Calculated properties

Task: estimate the PBEsol on HSE06 geometries result for an O vacancy (charge +2; 5.5 Å into the amorphous ZrO2 from the interface; nearest its centre are O at 2.1 Å, O at 2.2 Å and Zr at 2.2 Å) in a stack of a-ZrO₂ on a-Al₂O₃ (remark: atoms' shifts narrowly missed their lab check; one small model of the interface; includes a wider rearrangement of the stack).
Answer: defect-induced ΔE_B(Zr 3d) (initial state, one atom 3.6 Å from the defect center, lower of 2 distinct values there) 0.17 eV, change in Zr 3d binding energy on introducing the defect (initial-state model, single atom, higher in value of 2 kinds of site 3.6 Å from the defect centre) 0.24 eV, initial-state O 1s binding energy shift due to the defect, for a single atom 3.6 Å from the defect centre 0.29 eV, initial-state O 1s binding energy shift due to the defect, for a single atom 3.8 Å from the defect centre 0.26 eV and initial-state O 1s binding energy shift due to the defect, for a single atom 3.9 Å from the defect centre 0.05 eV